DFT results

Formula & Space group & Functional & Interband ε2 (3 eV) & Interband ε2 (5 eV) \\
\hline
MgNiRh2C & P4/mmm & r²SCAN & 11 & 6.1 \\